DFT results

r2SCAN run on tetragonal intermetallic NbW (#141) (remark: doubtful: it includes the strain energy of another functional's geometry) finished: relative energy vs. Cmmm ordering = 0.649 meV/atom